Simulation summary

Compound & Symmetry & Method & Remark & Result \\
\hline
Ag8Al7TcF32 & P-1 & r2SCAN & the magnetic order is undecided & magnetization M 0.04 μB per atom \\
monoclinic ScCaNaSe3 & #12 & HSE06 & - & formation energy per atom -1.89 eV atom⁻¹ \\